First-principles data

According to DFT (r2SCAN), an H atom (neighbours In at 1.77 Å (which has 5 O), In at 2.03 Å (5 O); nearest O at 2.36 and 2.52 Å) at an O vacancy holding one H (charge -1; as H on metal; the missing O was bonded to 2 In and 1 Ga; nearest metals Ga at 1.7 Å, In at 1.8 Å, In at 2.2 Å, Ga at 3.3 Å and Zn at 3.5 Å) in a-InGaZnO₄ (cooling rate 3 K/ps) (remark: such values missed their lab check, which had only other elements; a learned potential made the glass; it may ionize in a larger cell; metals trap two of the electrons, and in HSE06 such forms are almost never as stable as charge +1) has a C_Q(²H) of 0.057 MHz and an asymmetry ηQ of the quadrupole coupling tensor of 0.41.